First-principles data

| Compound | Space group | Case | Method | Remark | Calculated maximum gap around the Fermi energy [eV] | Calculated occupied-unoccupied gap [eV] | expt. |
|---|---|---|---|---|---|---|---|
| Ta2O5 | Pmmn | Al substituting for Ta, 6.25% Al | EV93 | doubtful: the moment doesn't fit the electron count, so bands are partly filled on this k-mesh | 2.015 | 0.000 | undoped Ta2O5 (phase not stated): band gap = 4.0 eV |